First-principles data

Compound & Symmetry & Method & Electronic permittivity by r2SCAN \\
\hline
Cs3SCl & Pnma & r²SCAN & 2.78 \\